Calculated properties

According to rev-vdW-DF2, Rh(C5H7O2)2 adsorbed on the (211) facet of Rh (acac: acetylacetonate) has a shortest bond from adsorbate Rh to surface Rh of 2.57 Å, a shortest bond from adsorbate C to surface Rh of 2.16 Å, a shortest bond from adsorbate O to surface Rh of 2.00 Å, a longest C-C bond length within the adsorbate of 1.51 Å, a longest C-O bond length within the adsorbate of 1.32 Å and a longest Rh-O bond length within the adsorbate of 2.19 Å.